Simulation summary

Sn<sub>2</sub>VMo<sub>2</sub>Te<sub>10</sub> (P-3m1) by PBEsol+DMFT => max. long-lived d moment (PM state) 1.925 μB, maximum instantaneous local moment of a d shell 2.501 μB, mass enhancement m*/m 1.908
La<sub>6</sub>WO<sub>12</sub> (R-3) by r²SCAN0 => calculated direct gap E<sub>g</sub>,dir 5.689 eV
C<sub>19</sub>H<sub>14</sub>F<sub>6</sub>N<sub>2</sub> (P-1), external pressure of 1.5 GPa by LDA => directionally averaged hole effective mass (harmonic mean) 2.837 mₑ
Fr<sub>2</sub>ZrH<sub>6</sub> (P-3m1) by PET-MAD-S 1.6+D3(BJ) (machine-learned potential) => compression modulus 15 GPa
C<sub>7</sub>H<sub>9</sub>NO<sub>2</sub>Se (P1) by r²SCAN+D3(BJ) (remark: doubtful: the cell isn't fully relaxed) => mean atomic volume 9.7 A^3/atom
VRu<sub>8</sub> (I4/mmm) by PBEsol (remark: without LO-TO splitting) => highest phonon wavenumber at q = 0 (without LO–TO splitting) 241 cm⁻¹
Lu5Se4P (I4/mmm) by SevenNet-l3i5 (machine-learned potential) => lowest q = 0 optical phonon frequency ν<sub>opt</sub> (minus sign if imaginary) 29.39 cm⁻¹
IrCr<sub>2</sub>SbO<sub>8</sub> (Cmmm), +0.75% uniaxial strain parallel to [001] by r²SCAN (remark: doubtful) => unit-cell edge length a 6.356 angstrom, lattice parameter b 6.436 angstrom, c 6.187 angstrom, density 7.165 g/cm³, average nearest-neighbor distance ⟨d<sub>NN</sub>⟩ 1.955 angstrom, minimum first-shell distance around Cr 1.954 angstrom